DFT results

RhCo4 (I4/mmm) was studied in r2SCAN, where its C13 equals 175.5 GPa, its C33 equals 251.7 GPa, its C44 equals 155.7 GPa, its highest spin moment of any atom equals 2.050 μB, its Poisson's ratio from the Hill-averaged bulk and shear moduli equals 0.292 and its polycrystalline P-wave velocity equals 5.938 km/s.

monoclinic PdSeI2 (P21/m) was studied in PBEsol+DMFT, where its maximum long-time d-shell magnetic moment in the paramagnetic phase equals 0.020 μB, its largest instantaneous d-electron local moment equals 0.796 μB and its quasiparticle mass enhancement equals 1.019.

Within rVV10, a 2D form of monoclinic diindium pentatelluride (C2/m) (thickness 1 layer) is found to have an E_f of -0.06 eV atom⁻¹.

Mg substituting for Sn in Au3SnSb2 (I4/mmm) (1 in 5) was studied in r2SCAN, where its DOS within ~0.4 eV of EF equals 0.404 states/eV per atom.